Simulation summary

- Zn2Hg2Se3Te [Pm], +1.2% uniaxial strain along [100]: Stillinger-Weber (force field) E_strained − E_unstrained 0.847 meV per atom, longitudinal stress in uniaxial tension (+) or compression (−) 0.857 GPa